Computed values

At the DFT-PBE level, WP (tungsten monophosphide) in P-6m2 shows an electronic DOS in a window of about ±0.2 eV centered on the Fermi energy of 0.378 states/eV per atom and a ⟨v<sub>F</sub>⟩ of 6.862 10⁵ m/s. At the SevenNet-l3i5 (machine-learned potential) level, delta-caesium lead iodide in Pnma ([001], [010] shear strain component = +2.4%) shows an elastic strain energy of 0.345 meV per atom and a τ of 0.095 GPa. At the DFT-PBE level, TiNbO4 in Cmmm (+2% uniaxial strain along [001]) shows a V/N of 11.4 Å³/atom. According to DFT (r2SCAN), Re<sub>2</sub>SeTa<sub>2</sub>Te<sub>7</sub> in P3m1 (at 4.5 gigapascals) has an electronic DOS in a window of about ±0.4 eV centered on the Fermi energy of 0.675 states/eV per atom.